First-principles data

Fe$_\text{N}$ in tetragonal Ti$_2$N in #136 was studied in RPBE on r2SCAN geometries (remark: not checked against measurements), where its solution energy of Fe relative to bulk Fe and N$_2$ equals 5.54 eV.